DFT results

CsBa2Ni2H11 (I4/mmm, tetragonal) | r2SCAN shifted to the HSE06 gap | direct optical absorption onset E_onset at 10 μm⁻¹ 1.44 eV | optical absorption coefficient for vertical transitions at a wavelength of 589 nm 26 per μm
NaFeAs (P4/nmm, tetragonal) | r2SCAN shifted to the HSE06 gap | direct optical absorption onset E_onset at 10 μm⁻¹ 2.08 eV | optical absorption coefficient for vertical transitions at a wavelength of 589 nm 11 per μm | maximum theoretical PV efficiency for a 0.5-micrometer-thick absorber (direct absorption only) 31.8 %
TaOF3 (Cmcm) | r2SCAN+rVV10 shifted to the HSE06 gap | direct optical absorption onset E_onset at 10 μm⁻¹ 5.55 eV
Na3GdF7 (P1, triclinic) | r2SCAN shifted to the HSE06 gap | direct optical absorption onset E_onset at 10 μm⁻¹ 2.56 eV | maximum theoretical PV efficiency for a 0.5-micrometer-thick absorber (direct absorption only) 11.5 %
TcSe3O4 (Pm) | r2SCAN+rVV10 shifted to the HSE06 gap | direct optical absorption onset E_onset at 10 μm⁻¹ 0.82 eV
NaBiGeS3 (P21/m, monoclinic) | r2SCAN shifted to the HSE06 gap with spin–orbit coupling | direct optical absorption onset E_onset at 10 μm⁻¹ 2.10 eV
Sn2(SO4)3 (P-1) | r2SCAN shifted to the HSE06 gap | direct optical absorption onset E_onset at 10 μm⁻¹ 6.14 eV
Cs3ReCl2F6 (C2/m, monoclinic) | r2SCAN shifted to the HSE06 gap | direct optical absorption onset E_onset at 10 μm⁻¹ 6.79 eV | optical absorption coefficient for vertical transitions at a wavelength of 589 nm 7.7 per μm
CsPuGeS3 (P21/m, monoclinic) | r2SCAN+rVV10 shifted to the HSE06 gap | direct optical absorption onset E_onset at 10 μm⁻¹ 2.53 eV
Rb2SnSb2Se6 (P-3) | r2SCAN+rVV10 shifted to the HSE06 gap | direct optical absorption onset E_onset at 10 μm⁻¹ 2.33 eV
C24H16Cd2N18 (P-1, triclinic) | r2SCAN+rVV10 shifted to the HSE06 gap | direct optical absorption onset E_onset at 10 μm⁻¹ 3.09 eV
Li2BaSb2 (I4/mmm, tetragonal) | r2SCAN+rVV10 shifted to the HSE06 gap | direct optical absorption onset E_onset at 10 μm⁻¹ 1.49 eV